First-principles data

orthorhombic AlCoRhNi [Pmmm, no. 47] / r2SCAN / density of states within about 0.4 eV of the Fermi level: 0.679 states/eV per atom / spin polarisation near the Fermi level: -53.39 % / largest spin moment on one atom: 2.003 μB